Computed values

Task: estimate the HSE06 on r2SCAN geometries result for an O atom (bonded to 1 In and 2 Ga; 2.88 Å from the defect) at an O vacancy (charge +2; the missing O was bonded to 2 Ga and 1 Zn; nearest metals Zn at 1.9 Å, Ga at 2.2 Å, Zn at 2.5 Å, Zn at 2.6 Å and Ga at 2.9 Å) in amorphous multicomponent oxide with In, Ga and Zn cations in a mole ratio of 1:1:2 (remark: such values missed their lab check; a learned potential made the glass; includes a lasting rearrangement of the glass).
Answer: ¹⁷O quadrupole coupling C_Q (eQV_zz/h) 5.03 MHz